First-principles data

Crystal & Case & Method & Remark & ⁷¹Ga QCC (C_Q) [MHz] & Asymmetry parameter of the nuclear quadrupole interaction \\
\hline
a-InGaZnO$_4$ (cooling rate 270 K/ps) & Ga atom (bonded to 4 O; 3.22 Å from the defect) at an O vacancy holding one H (charge +1; as H on metal; the missing O was bonded to 1 In, 1 Ga and 1 Zn; nearest metals Ga at 1.8 Å, Zn at 1.9 Å, In at 2.2 Å, Zn at 3.2 Å and Ga at 3.2 Å) & r2SCAN meta-GGA & such values missed their lab check; a learned potential made the glass & -12.2 & 0.56 \\
amorphous Ga$_2$O$_3$ & Ga atom (bonded to 5 O; to 4 O without the defect; 3.75 Å from the defect) at interstitial H (charge +1; as a hydroxyl; nearest metals Ga at 2.4 Å, Ga at 2.5 Å, Ga at 2.5 Å, Ga at 2.7 Å and Ga at 2.8 Å) & r2SCAN meta-GGA & such values missed their lab check; a learned potential made the glass & 12.2 & 0.48 \\